Simulation summary

[AM05] CoNiAgAl3 (I4/mmm): heat of formation = -0.45 eV per atom
[r²SCAN+rVV10] V2WMoTe8 (P3m1), neutral Te vacancy (site 7 of 8), 48-atom cell: average nearest-neighbor outward relaxation at the defect site = 0.441 Å, maximum change in position of a host atom = 1.700 Å
[r²SCAN+SOC] Sr2PtZn7 (P-4m2), neutral Xe interstitial, 30-atom host supercell: density of states N(E) averaged over approximately E_F ± 0.4 eV = 0.421 states/eV per atom
[optB86b-vdW] Hf2ZrSiC4 (P3m1), Al substitutional on Si, sublattice concentration 1/4 (remark: doubtful): total spin magnetic moment of the cell = 0.222 μ_B, max. atomic spin moment m_s = 0.028 μ_B